With PET-OMat-S (machine-learned potential), we obtain for YScCdAg in F4̄3m a bulk modulus of 65 GPa.
Calculations on Hf₄PdAg in Cmmm with r2SCAN+SOC yield a density of states within about 0.2 eV of the Fermi level of 0.512 states/eV per atom.
Calculations on Ga₄Al₃As₃Sb₄ in R3m with LDA (remark: doubtful: it includes the strain energy of another functional's geometry) yield an energy of formation of -0.19 eV/atom.
Calculations on Si₃C in Imm2 (under biaxial strain of -4.5% in the (001) plane, other dimensions fixed) with vdW-DF3-opt2 yield a density of states within about 0.2 eV of the Fermi level of 0.215 states/eV per atom, an energy relative to the unstrained cell of 50.25 meV/atom and a mean in-plane stress, positive in tension of -12.56 GPa.
With HISS, we obtain for pyrite-type SnO₂ a calculated band gap of 4.09 eV. In the lab, SnO2 (P42/mnm) shows a band gap of 3.5 eV (approximate).
Calculations on TaVPd₁₀ in C2/m with PBEsol yield a calculated band gap of 0.00 eV.
Calculations on NaAgTe in F4̄3m with rSCAN yield a calculated band gap of 0.92 eV.
Calculations on Cs₃AuF₆ in P1̄ (at 4 GPa) with PBEsol yield a volume of 19.8 Å³/atom.
With LDA, we obtain for MgGeO₃ in R32 a bulk modulus of 198 GPa. Experimentally, MgGeO3 (ilmenite structure, R-3) has a bulk modulus of 187 GPa (isothermal, pressure derivative assumed 4, static compression).
With HSE06, we obtain for In₃BN₂P₂ in P4̄m2 (under biaxial strain of +1.5% in the (001) plane, other dimensions fixed) a calculated band gap of 0.00 eV.
With LDA, we obtain for In₂Al₅P₄As₃ in R3m an energy of formation of -0.44 eV/atom.
With DD-PBE0, we obtain for AlBN₂ in Pm a calculated smallest direct gap of 4.950 eV.
Calculations on rock-salt TiN with r²SCAN yield a bulk modulus of 296 GPa. Experiment gives it a bulk modulus of 318 GPa (rock-salt).
Calculations on Ag2SnPbBr6 in Cm (+1% biaxial strain in the (001) plane) with HSE06 yield a calculated smallest direct gap of 3.694 eV.
Calculations on K2Y2SeS3 in Cm with HISS (remark: doubtful: it includes the strain energy of another functional's geometry) yield an energy of mixing from KYS2 and KYSe2 in the P-3m1 structure of 5.028 meV/atom.
With GW (G0W0@PBE), we obtain for KGaAsH in P3m1 a calculated smallest direct gap of 1.716 eV.